{"compound": "ScIn2GaO6", "space_group": "R3, rhombohedral", "method": "DFT (r2SCAN)", "electron effective mass m* [m_e]": 0.29}
{"compound": "TiTaO4", "space_group": "Pmn21", "method": "DFT (PBEsol)", "formation energy from the elements [eV per atom]": -2.95}
{"compound": "W2MoSi6", "space_group": "C2/m, monoclinic", "system": "(100) surface, 11.7 Å thick layer", "method": "DFT (r2SCAN)", "workfunction [eV]": 4.52}
{"compound": "MgScAlO4", "space_group": "R3m, rhombohedral", "method": "hybrid DFT (HSE06)", "calculated minimum direct energy gap [eV]": 5.915}